* CsNaZnS2 (I-4m2): PBEsol0 calculated E_g^dir 3.748 eV
* spinel Mg₂GeO₄: DFT-HSE06 calculated E_g^dir 5.253 eV; vs experimental value: Mg2GeO4 (spinel, Fd-3m): optical gap = 5.1 eV (film, spectroscopic ellipsometry)
* AlSiP (R3m), +2.25% biaxial strain in the (11-20) plane, other dimensions held: DFT-HSE06 calculated E_g^dir 2.455 eV
* ordered ZnS₀.₂₅Te₀.₇₅ (Amm2, orthorhombic): GW (G0W0@r2SCAN) calculated E_g^dir 1.589 eV
* GaO (gallium oxide) (I4/mmm, tetragonal): M05-2X calculated E_g^dir 5.973 eV
* YInO₃ (yttrium indium oxide) (Pnma, orthorhombic), +0.75% shear strain between [001] and [010]: HISS calculated E_g^dir 5.190 eV
* ScAlN2 (C2/m): DFT-PBEsol calculated E_g^dir 1.635 eV
* CdSn3S4 (P4/mmm), on the lattice of CdSn3Se4: DFT-HSE06 calculated E_g^dir 0.163 eV
* KSnBrI2 (P21/m): DFT-HSE06 calculated E_g^dir 3.041 eV
* AlSnTe₃ (aluminum tin telluride) (P-31m, trigonal): DFT-HSE06 calculated E_g^dir 1.329 eV
* Cs₂Na₃LiF₆ (cesium sodium lithium fluoride) (C2, monoclinic): DFT-r2SCAN calculated E_g^dir 6.920 eV
* ordered Cd₀.₅Zn₀.₅Se₀.₂₅S₀.₇₅ (C2, monoclinic): GLLB-SC calculated E_g^dir 2.443 eV
* CuGaBr₄ (copper gallium bromide) (I-4, tetragonal): MS-PBEl calculated E_g^dir 2.065 eV
* SrSnHgO2Cl2 (Cm): DFT-r2SCAN calculated E_g^dir 2.836 eV
* Cs2HgSe (Fm-3m): r2SCANh calculated E_g^dir 2.697 eV
* Ca5Sb2OTe (P4/mmm): DFT-HSE06 calculated E_g^dir 1.570 eV, harmonic average of the effective mass of holes over crystal directions 0.247 mₑ, shear modulus (VRH average) 31.02 GPa, VRH Young's modulus 76.50 GPa, second-order elastic constant C11 97.21 GPa, second-order elastic constant C12 25.01 GPa